| crystal | symmetry | case | functional | zinc-67 nuclear quadrupole coupling constant (NQCC) [MHz] | electric field gradient asymmetry parameter | atomic spin population (Voronoi partitioning) [electrons] | p-orbital spin population in the atom's PAW sphere [electrons] | d-orbital spin population in the atom's PAW sphere [electrons] |
|---|---|---|---|---|---|---|---|---|
| wurtzite zinc oxide | P6_3mc | defect pair of the zinc vacancy and zinc-site indium, charge 0, spin 1/2, about C1 symmetry, nucleus: Zn with 4 O at 1.96 to 1.98 Å, 4.8 Å from the atom with the most spin | DFT-HSE06 | -2.59 | 0.64 | 0.001 | 0.001 | 0.001 |